DFT results

compound & space group & theory & N(E) within ~0.2 eV of E$_F$ [states/eV per atom] \\
\hline
CaNiAlSi$_2$ & #119 & mBEEF & 0.240 \\